A surface O atom (bonded to 2 H and Hf; accepting an H bond from O, donating an H bond to N, donating an H bond to O; 0.3 Å below the adsorbate-free surface's top heavy atom) beside reacted Hf(NMe2)4 (split into C6H19HfN3 (with H from the slab, on Hf and O) and C2H7N (with H from the slab, with no bond to the surface)) on hydroxylated m-HfO<sub>2</sub>(-111) termination (per nm²: 2.3 terminal OH, 2.3 μ-OH, 2.3 H<sub>2</sub>O) (coverage 0.76 per nm²) was studied in r2SCAN on r2SCAN+rVV10 geometries (remark: other products may be lower), where its Bader charge of O (ground state) equals -1.36 e and its Bader charge of O (with the core hole, counting its charge) equals -0.84 e. the splitting of the silicon model compound SiH<sub>2</sub>(SiH<sub>3</sub>)-SiH<sub>3</sub> at the Si-Si bond by the HF<sub>2</sub>⁻ anion in water (1 further explicit water, etchant at 1 mol/L, associative path) was studied in r2SCAN-D4/SMD//B3LYP-D4 (remark: this method missed its lab check; with so few waters the barrier may be far off), where its Gibbs energy barrier at 25 °C (largest rise from the reactants or any minimum reached first) equals 101.7 kJ/mol and its log10 of the Eyring rate per bond in s⁻¹ (25 °C, 1 mol/L of etchant) equals -5.0. substitutional Mn on the Ni sublattice at the Σ5 (310)/[001] STGB in fluorite NiSi<sub>2</sub> (substituting for Ni 2.7 Å from the boundary plane, one solute atom per 0.92 nm²) was studied in DFT-r2SCAN (remark: not checked against measurements), where its segregation energy from a substitutional site in bulk NiSi2 (negative if bound) equals 0.84 eV. Within HSE06 at r2SCAN's lattice, a phosphorus atom occupying a silicon lattice site paired with hydrogen in an interstitial position in zircon-type ZrSiO<sub>4</sub> (charge 0, Cs symmetry, local vibrational mode: the highest of 5, mainly a stretch of P-H) (remark: rough, as the stretch pulls hard on its neighbours) is found to have a harmonic wavenumber of 2629 cm-1. Within DFT-r2SCAN, a silicon atom occupying a hafnium lattice site in ordered Hf<sub>0.5</sub>Zr<sub>0.5</sub>O<sub>2</sub> [Pc, monoclinic] (polar orthorhombic phase, Hf and Zr in alternate (001) planes, charge -1, C1 symmetry, local vibrational mode: the only one, mainly a stretch of O-Si) (remark: its lab check passed, but had no case like this) is found to have a harmonic wavenumber of 834 cm-1, a harmonic wavenumber (³⁰Si in place of ²⁸Si at the defect's Si) of 828 cm-1 and a harmonic wavenumber (¹⁸O in place of ¹⁶O at an O 1.67 Å from the defect's Si) of 806 cm-1. A magnesium atom occupying a gallium lattice site paired with a manganese atom occupying a gallium lattice site in wurtzite gallium nitride [P6<sub>3</sub>mc, hexagonal] (charge 0, spin 3/2, about Cs symmetry, nucleus: Ga with 4 N at 1.90 to 2.01 Å, 3.23 Å from the atom with the most spin, mean of 2 alike) was studied in PBEsol on HSE06 geometries (remark: the isotropic part lacks core polarization), where its isotropic ⁶⁹Ga hyperfine coupling a equals 30.6 MHz and its axial ⁶⁹Ga hyperfine coupling b (A∥ = a + 2b) equals 1.87 MHz. Within r2SCAN with a full core hole, an O atom (neighbours Ga at 1.83 Å (which has 4 O), Zn at 1.93 Å (4 O), In at 2.16 Å (5 O)) in amorphous multicomponent oxide with In, Ga and Zn cations in a mole ratio of 3:1:1 (defect-free, quenched sample 6, 1 eV broadening, energy scale calibrated to ZnO's measured peak) (remark: such values missed their lab check; a learned potential made the glass) is found to have an onset of the O K-edge absorption (where the cross-section reaches 0.25 Mb) of 531.85 eV, a centroid of the O K-edge absorption (over 528 to 548 eV) of 538.72 eV, a peak energy of the O K-edge absorption (1st of 2 peaks) of 534.3 eV and a peak energy of the O K-edge absorption (2nd of 2 peaks) of 538.3 eV. A C atom (bonded to 3 H and C) of intact adsorbed HNEtMe on p(2×2)-O/Ir(111) (0.25 ML, fcc hollow) (coverage 0.98 per nm²) was studied in PBEsol ΔSCF on r2SCAN+rVV10 geometries (remark: its lab check passed, but had no case like this; the hole is probably overscreened in this small cell), where its core-level C 1s binding energy (from the Fermi level, calibrated to one measured line) equals 285.02 eV. Within rev-vdW-DF2, the band of the O-H stretch of hydrogen-bonded OH bonded to three La (one mode per cell) at the reacting site after the step O-H* + MoO2Cl2 → O-MoO2Cl* + HCl on hydroxylated hexagonal La2O3(0001), with 10.0 OH per nm² (1.2 nm² cell) (remark: such values missed their lab check in r2SCAN+rVV10; one of several forms of this termination; the product may have lower forms) is found to have a harmonic wavenumber of 3607 cm-1. Within RPBE//rev-vdW-DF2, the reaction Pt(CH3)3(Cp)* → Pt(cyclo[CCHCHCHCH])(CH3)3* + H* on Si-terminated PtSi(011) (axes b < a < c) precovered with 3.8 N(CH3)2 per nm² (1.58 nm² cell) (remark: it binds differently on the clean surface) is found to have an energy of the transition state less that on the clean surface, both relative to the gas of 1.43 eV. Within DFT-r2SCAN, an excess oxygen atom in a-W<sub>2</sub>N (in one cell, at the highest saddle of the easiest endless path, with nearby atoms W 1.92, W 1.94, W 2.19, W 2.23 Å away, without zero-point energy) (remark: not checked against measurements; a cell of the glass isn't fully settled; the settled glass's own saddles weren't calculated, which makes the barrier unsure; for H in metallic glasses such barriers are mostly above the measured ones; a learned potential made the glass) is found to have an activation energy of permeation (per atom, from triplet O2 gas) of 0.01 eV. Within DFT-HSE06, a rhenium atom occupying an aluminum lattice site in w-aluminum nitride (net spin 5 μB at charge -1 and 4 μB at charge -2, in a metastable form at charge -2) is found to have a mass-weighted displacement ΔQ between the charge states (-1/-2) of 3.83 amu^½ Å and a largest displacement of an atom between the charge states (-1/-2) of 0.26 Å. a single Ag adatom at a close-packed step of Ni(100) was studied in RPBE (remark: the same calculation in r2SCAN+rVV10 missed its lab check on metal adatoms), where its adsorption energy at the step's foot, from the free atom (negative if bound) equals -2.375 eV. Within harmonic transition-state theory on RPBE//rev-vdW-DF2, the reaction Al(CH3CH(CH2)CH3)3* → Al(CH3CH(CH2)CH3)2* + CH3CH(CH2)CH3* on Al/Sc-terminated Al3Sc(111) precovered with 2.0 Me-amd per nm² (2.03 nm² cell, Me-amd: N,N'-dimethylacetamidinate) (remark: the layer rearranges into a higher form than its reference, and a lower one may exist; may be too fast, as any rise to the separated fragments isn't counted) is found to have a log10 of the reaction probability per collision from the gas (300 °C, if the layer doesn't block it) of -27.4. The band of the antisymmetric C-H stretch of CH3 bonded to Ge (2 modes per cell) at the reacting site before the step CH3* + H* → CH4(g) (at two bonded surface atoms (Ge-CH3 and Ge-H)) on otherwise H-terminated Si(110) (1.3 nm² cell) was studied in DFT-PBEsol (remark: not checked against measurements; rough, from few k-points), where its infrared intensity (per cell, summed over both in-plane directions) equals 3.5 km/mol. An O atom (neighbours Ga at 1.83 Å (which has 4 O), Ga at 1.90 Å (5 O), Zn at 2.02 Å (3 O); 3.66 Å from the defect) at an O vacancy holding one H (charge -1; as H on metal; the missing O was bonded to 1 In, 1 Ga and 1 Zn; nearest metals Ga at 1.8 Å, Zn at 2.1 Å, In at 2.6 Å, Zn at 3.0 Å and Ga at 3.2 Å) in amorphous In-Ga-Zn oxide (In:Ga:Zn = 1:2:1) was studied in r2SCAN ΔSCF (remark: not checked against measurements; a learned potential made the glass; it may ionize in a larger cell; metals trap two of the electrons, and in HSE06 such forms are almost never as stable as charge +1; without the cell's charged background, about 0.2 eV higher per unit of positive charge), where its core-level O 1s binding-energy shift (relative to its element's mean in the defect-free film) equals -0.95 eV.